First-principles data

the surface step Si3H8(ads) → SiH3SiH2(ads) + SiH3(ads) on Co/Si-terminated CoSi(100) with a preadsorbed CO coverage of 3.4 nm⁻² (1.17 nm² surface supercell) was studied in optB88-vdW//rev-vdW-DF2 (remark: the same calculation in rev-vdW-DF2 missed its lab check on clean surfaces' barriers; it may split as it lands; the barrier may be too low, as DFT didn't follow the whole path), where its activation barrier from the adsorbed reactant equals 0.51 eV.
the reactant complex of the gas-phase ligand exchange Al(CH3CH(CH3)O)(CH3)2 + Ga(CH3)3 → Al(CH3)3 + Ga(CH3CH(CH3)O)(CH3)2 (S = 0) was studied in ωB97M-V//ωB97X-D3(BJ) (remark: not checked against measurements), where its enthalpy at 298 K relative to the separated reactants equals -51.8 kJ/mol.
The ligand transfer F* + TiCl4 → Cl* + TiFCl3, which hands Cl to a top Sn atom (originally bonded to 5 O and 1 F) on surface-fluorinated rutile-type SnO2(110) with an areal F density of 9.3 nm⁻² (surface unit cell of 1.29 nm²) was studied in transition-state theory on HSE06-D3(BJ)//r2SCAN+rVV10 (remark: r2SCAN+rVV10 missed its lab check on barriers; a higher saddle may lie on the way; sensitive to the slab's thickness), where its log10 of the rate of crossing the barrier in s⁻¹ (from the gas at 1 Torr, per free site, 150 °C) equals 1.3, its log10 of the rate of crossing the barrier in s⁻¹ (from the gas at 1 Torr, per free site, 250 °C) equals 1.2, its log10 of the rate of crossing the barrier in s⁻¹ (from the gas at 1 Torr, per free site, 350 °C) equals 1.1, its log10 of the rate constant of crossing the barrier in s⁻¹ (from the adsorbed state, 150 °C) equals 7.0, its log10 of the rate constant of crossing the barrier in s⁻¹ (from the adsorbed state, 250 °C) equals 7.9 and its log10 of the rate constant of crossing the barrier in s⁻¹ (from the adsorbed state, 350 °C) equals 8.6.
Within ωB97X-D3(BJ), an intermediate of the gas-phase ligand exchange Mo(CH2CHCH2)Cp(CO)2 + Al(CH3)3 → Mo(CH3)Cp(CO)2 + Al(CH2CHCH2)(CH3)2 (spin multiplicity 1, containing both the breaking and the forming bonds) is found to have an entropy at 298 K and 1 bar relative to the separated reactants of -195.5 J/(mol K), a Mo-Al distance (additional bond between the two reactants) of 2.68 Å, a Mo-Al Mayer bond order (additional bond between the two reactants) of 0.29 and a total Hirshfeld charge on the first reactant's atoms of 0.18 e.